Within r2SCAN+rVV10, CH6F6N3P (R-3m) is found to have a shear modulus of 9.1 GPa, a modulus of elasticity of 24.1 GPa, a Poisson's coefficient ν of 0.32, a calculated density of 2.26 g/cm^3, a bulk modulus under hydrostatic loading of 19.4 GPa and a Ranganathan–Ostoja-Starzewski anisotropy index of 4.9.